Calculated properties

We ran PET-MAD-S 1.6 (machine-learned potential) on monoclinic Ba2SrCaTe4 in P2/m and found that its ΔE_mix vs. R-3m BaSrTe2 and R-3m BaCaTe2 is 4.423 meV per atom.